Computed values

Pt at the Σ19 symmetric tilt grain boundary of bcc Mo with boundary plane (116) and tilt axis [1$\bar{1}$0], most open Mo substitutional site, solute coverage 1/0.61 nm⁻² by DFT-r2SCAN (remark: this method missed its lab check) → segregation energy ΔE$_{seg}$ from a bulk Mo substitutional site (negative if bound) -0.94 eV